First-principles data

compound; system; functional; remark; summed spin population Σρ(Cu) [electrons]; summed spin population Σρ(Hf) [electrons]; summed spin population Σρ(O) [electrons]; summed spin population Σρ(Sc) [electrons]
baddeleyite-type hafnium oxide; substitutional Sc on the Hf site neighboring a Cu interstitial, q = -1, S = 1/2, approximately C1 symmetry; HSE06; this charge is never the stable one; 0.26; 0.38; 0.35; 0.01